Simulation summary

## bare Ta(110), surface Ta atom (bonded to 10 Ta, and to B and Cl of the adsorbate; 0.1 Å above the adsorbate-free surface's top heavy atom; Ta-Ta 2.77 to 3.39 Å, Ta-adsorbate B 2.23 Å, Ta-adsorbate Cl 2.54 Å) beside reacted BCl3 (split into BCl (on Ta) and 2 × Cl (on Ta)), coverage 0.81 per nm²
r2SCAN ΔSCF on r2SCAN+rVV10 geometries results
remark: its lab check passed, but had no case like this; other products may be lower
Ta 4f7/2 binding energy (referenced to the Fermi level, calibrated to one measured line): 21.84 eV
Ta 4f7/2 binding energy shift relative to the substrate peak: 0.28 eV
initial-state Ta 4f7/2 chemical shift referenced to the substrate signal: 0.26 eV
final-state relaxation term in BE(Ta 4f7/2) − BE(substrate Ta 4f7/2): 0.02 eV

## distorted cubic TaN(100) without adsorbates, surface Ta atom (bonded to 5 N, and to N of the adsorbate; 0.5 Å below the adsorbate-free surface's top heavy atom; one of 3 alike) beside intact adsorbed Hf(NMe2)4, at a coverage of 0.65/nm²
r2SCAN ΔSCF on r2SCAN+rVV10 geometries results
remark: its lab check passed, but had no case like this; the thin slab distorts; the surface is metastable, as it has a lower form; the slab is probably too thin, so it may be 0.4 eV off; its calibration, in a metal, may not carry over
Ta 4f7/2 binding energy (referenced to the Fermi level, calibrated to one measured line): 23.92 eV